DFT results

SCAN run on Nb2PN (P63/mmc) finished: mean density of states in a window of roughly ±0.4 eV centred on E_F = 0.531 states/eV per atom
DFT-PBEsol run on RhPt2Zn (I4/mmm) finished: mean density of states in a window of roughly ±0.4 eV centred on E_F = 0.989 states/eV per atom, spin polarisation in the vicinity of the Fermi level = 0.13 %, maximum local spin moment = 0.027 μ_B
DFT-HSE06 run on Ta2Nb2Ru (I4/mmm) finished: mean density of states in a window of roughly ±0.4 eV centred on E_F = 0.485 states/eV per atom
DFT-r2SCAN run on Ca6NiAs2 (P-62m), neutral Ni_As, 27-atom supercell finished: mean density of states in a window of roughly ±0.4 eV centred on E_F = 0.482 states/eV per atom
DFT-PBEsol run on YAl6 (P4/nbm), neutral Y_Al (5-fold site), 28-atom supercell finished: mean density of states in a window of roughly ±0.4 eV centred on E_F = 0.394 states/eV per atom
DFT-PBEsol run on SrMg2Rh (Cmcm), Ca_Mg, 1-in-16 replacement finished: mean density of states in a window of roughly ±0.4 eV centred on E_F = 0.515 states/eV per atom
DFT-PBEsol run on Cu3PS4 (P-43m) finished: mean density of states in a window of roughly ±0.4 eV centred on E_F = 0.234 states/eV per atom
r²SCAN+SOC run on Sr3Ir4Sn4 (I-42m), neutral Sn_Sr, 33-atom supercell finished: mean density of states in a window of roughly ±0.4 eV centred on E_F = 0.466 states/eV per atom
BEEF-vdW run on La2ZrRh4Sb3 (P-4m2), Pb substituting for Sb (5-fold site), 1 in 9 finished: mean density of states in a window of roughly ±0.4 eV centred on E_F = 0.753 states/eV per atom
PBEsol+SOC run on Zr2V3Al (R-3m), neutral v_V, 24-atom supercell finished: mean density of states in a window of roughly ±0.4 eV centred on E_F = 1.341 states/eV per atom
DFT-HSE06 run on TiSi3TaC5 (P3m1), Zr_Ta, 1-in-4 replacement finished: mean density of states in a window of roughly ±0.4 eV centred on E_F = 0.168 states/eV per atom
DFT-r2SCAN run on Sr2PdNi3Sn4 (P-4m2), neutral Ni-on-Sn antisite (site 3 of 3), 30-atom cell finished: mean density of states in a window of roughly ±0.4 eV centred on E_F = 0.617 states/eV per atom
r²SCAN+rVV10 run on PdAu2Sn3 (R-3c), Ag_Pd, 1-in-4 replacement finished: mean density of states in a window of roughly ±0.4 eV centred on E_F = 0.334 states/eV per atom
DFT (LDA) run on NbMoSSe3 (Pmm2), neutral Se_S, 24-atom supercell finished: mean density of states in a window of roughly ±0.4 eV centred on E_F = 0.520 states/eV per atom
EV93 run on BaCa2Zn2Ga2 (R-3m) finished: mean density of states in a window of roughly ±0.4 eV centred on E_F = 0.503 states/eV per atom
DFT-PBEsol run on Sr2IrCu3Ga4 (P-4m2), neutral Xe interstitial, 30-atom cell finished: mean density of states in a window of roughly ±0.4 eV centred on E_F = 0.436 states/eV per atom